one adsorbed Pt atom on the bare (100) surface of ZrN, without surface reaction | r2SCAN+rVV10 (remark: this method missed its lab check) | binding energy against the free atom (positive if bound) 5.31 eV
isolated Co atom adsorbed on the basal plane of single-layer 1T-PtSe2, without surface reaction | PBEsol (remark: the same calculation in r2SCAN+rVV10 missed its lab check; rests on an intact structure that is metastable against reacting with the surface) | binding energy against the free atom (positive if bound) 3.07 eV
a single Al adatom on Ru(0001), unreacted with the surface | RPBE (remark: the same calculation in r2SCAN+rVV10 missed its lab check) | binding energy against the free atom (positive if bound) 3.74 eV
a single Co adatom on monolayer WS2, unreacted with the surface | HSE06+D3(BJ)//r2SCAN+rVV10 (remark: the same calculation in r2SCAN+rVV10 missed its lab check) | binding energy against the free atom (positive if bound) 1.22 eV
a single Mn adatom on bare monoclinic HfO2(-111), unreacted with the surface | HSE06+D3(BJ)//r2SCAN+rVV10 (remark: the same calculation in r2SCAN+rVV10 missed its lab check; rests on an intact structure that is metastable against reacting with the surface) | binding energy against the free atom (positive if bound) 1.28 eV
a single Mo adatom on β-Si3N4(10-10) with 4.5 NH2 and 4.5 NH per nm², unreacted with the surface | PBEsol (remark: the same calculation in r2SCAN+rVV10 missed its lab check; may include a change of the surface itself; rests on an intact structure that is metastable against reacting with the surface) | binding energy against the free atom (positive if bound) 0.69 eV
single Mo adatom on hydroxylated α-Al2O3(0001), with 15.3 bridging OH per nm², without surface reaction | HSE06+D3(BJ)//r2SCAN+rVV10 (remark: the same calculation in r2SCAN+rVV10 missed its lab check; rests on an intact structure that is metastable against reacting with the surface) | binding energy against the free atom (positive if bound) 0.75 eV
one adsorbed Ti atom on the bare (10-10) surface of GaN, without surface reaction | rev-vdW-DF2 (remark: the same calculation in r2SCAN+rVV10 missed its lab check) | binding energy against the free atom (positive if bound) 4.86 eV
a single Rh adatom on bare cubic TaN(100), distorted, unreacted with the surface | PBEsol (remark: the same calculation in r2SCAN+rVV10 missed its lab check; a soft, vacancy-free slab, unlike the real crystal) | binding energy against the free atom (positive if bound) 5.24 eV
Pd/Cu(111) (single adatom), without surface reaction | PBEsol (remark: the same calculation in r2SCAN+rVV10 missed its lab check) | binding energy against the free atom (positive if bound) 3.47 eV
single Cu adatom on Si(100)-(2×1), with one NH2 and one H on each dimer, and every NH2 on the same side of the row, without surface reaction | HSE06+D3(BJ)//r2SCAN+rVV10 (remark: the same calculation in r2SCAN+rVV10 missed its lab check; an atom lies within the surface) | binding energy against the free atom (positive if bound) 1.79 eV
single W adatom on bare wurtzite ZnO(10-10), without surface reaction | rev-vdW-DF2 (remark: the same calculation in r2SCAN+rVV10 missed its lab check; rests on an intact structure that is metastable against reacting with the surface) | binding energy against the free atom (positive if bound) 2.98 eV